Within r2SCAN meta-GGA, Ba3CaO4 [Cmmm] is found to have a lowest zone-center optical phonon frequency (negative if imaginary) of -92.66 cm⁻¹, a mean high-frequency relative permittivity of 3.864 and an orientationally averaged refractive index in the long-wavelength limit of 1.966.

TiSi2C3 [P3m1] (-2% axial strain in the [0001] direction) was studied in HSE06 hybrid DFT, where its theoretical Eg (direct) equals 2.146 eV.

Rb2LiAlF6 [P-3m1] ((11-20)-plane biaxial strain: -1%) was studied in r2SCAN meta-GGA, where its E_strained − E_unstrained equals 0.717 meV/atom and its average of the two in-plane principal stresses (tension taken as positive) equals -0.803 GPa.

Within MGGAC, K2CaTe2 [Ibam] is found to have a theoretical Eg (direct) of 3.723 eV.

RbO2Cl [Cmcm] ((001)-plane biaxial strain: -0.5%) was studied in r2SCAN meta-GGA, where its maximum first-shell bond length around oxygen equals 1.573 Å and its relative change in the (001) interplanar spacing equals 0.371 %.

Ti3InB [Pm-3m] was studied in r²SCAN+SOC, where its DOS near EF (about ±0.2 eV) equals 0.661 states/eV per atom.

Ti2Ta [Cmcm] was studied in HSE06 hybrid DFT, where its theoretical band gap equals 0.00 eV.

Within optB88-vdW, Ba5Ca3Cd2 [P1] is found to have a DOS near EF (about ±0.4 eV) of 1.269 states/eV per atom.

Cu2ZrP2 [P-3m1] was studied in vdW-DF3-opt2, where its theoretical band gap equals 0.00 eV.

Within WC, Si5C [P3m1] (at the lattice parameters of Ge5C) is found to have a DOS near EF (about ±0.2 eV) of 0.069 states/eV per atom.

Within HSE03, KCuTe [Cmcm] (remark: doubtful: it relaxed to a cell whose proportions differ from the given one's by over 8%) is found to have a me* of 0.51 m_e.

InGa5Sb3As3 [P3m1] was studied in DFT (PBEsol), where its E_f equals -0.16 eV atom⁻¹.

Within r2SCAN meta-GGA, Ca4TaNbN6 [C2] is found to have a cell volume per atom of 15.3 Å^3/atom.

Within AM05, Be2CdZnSe4 [P3m1] is found to have a hole conductivity effective mass (directional harmonic mean) of 0.410 m_e.

Within HSE06 hybrid DFT, K4H2ClBr [P2/m] (at a pressure of 6 GPa) (remark: without LO-TO splitting) is found to have an ω_max(Γ) of 828 cm⁻¹.

TaAu [P4/nmm] (2/2 superlattice) was studied in MACE-MPA-0 (machine-learned potential), where its E_f equals -0.08 eV atom⁻¹.